ordered Sn₀.₂₅Ge₀.₇₅ (P6₃mc), gallium at the germanium position (next to 3 Ge and 1 Sn), 16.7% Ga by r2SCAN => unit-cell parameter a 4.147 angstrom, length of lattice vector c 13.86 angstrom, average of the 4 shortest interatomic distances from the doping site 2.545 angstrom, relative variation of the volume per atom -0.061 %